RuK2SbO6 [R-3, no. 148] / r²SCAN / maximum local magnetic moment: 1.37 μ_B / saturation magnetisation μ_0M_s: 0.00 T / lowest energy among non-FM spin configurations, referenced to FM: -257 meV per magnetic atom